ordered In0.5Al1.5NAs (Cm) / MACE-MPA-0 (machine-learned potential) (remark: doubtful: it relaxed to a cell whose proportions differ from the given one's by over 8%) / bulk modulus B 101 GPa
Ag2IrRuLa4 (Pm) / PET-OMat-S (machine-learned potential) / bulk modulus B 49 GPa
AuMoTa (Cmmm) / GGA-PBEsol / bulk modulus B 230 GPa
SnZr6Al (P-6m2) / PET-OMAD-S (machine-learned potential) / bulk modulus B 101 GPa
ZnCuPtTa (F-43m) / GGA-PBEsol / bulk modulus B 208 GPa
ordered Sr0.5Ca0.5LiSn (P-3m1) / PET-OMAD-S (machine-learned potential) / bulk modulus B 30 GPa
InPt2Y2 (Immm) / HSE / bulk modulus B 112 GPa
Zr2TiCu (P4/mmm) / DFT-LDA / bulk modulus B 126 GPa
ordered Hf0.5Zr0.5Ge (P4/mmm) / GGA-PBEsol / bulk modulus B 123 GPa
Ni2CoCr (P4/mmm) / MACE-MPA-0 (machine-learned potential) / bulk modulus B 212 GPa
Al4MoTi3 (C2/m) / GGA-PBEsol / bulk modulus B 137 GPa
Ir3CoSb4TeSe3 (R3) / GGA-PBEsol / bulk modulus B 136 GPa
MoNb7 (I4/mmm) / PET-MAD-S 1.6 (machine-learned potential) / bulk modulus B 115 GPa
In2Cu3Sc2 (R-3m) / MACE-MPA-0 (machine-learned potential) / bulk modulus B 68 GPa
VNb2CN2 (Cm) / GGA-PBEsol / bulk modulus B 320 GPa
TaNi2In (Fm-3m) / DFT-LDA / bulk modulus B 213 GPa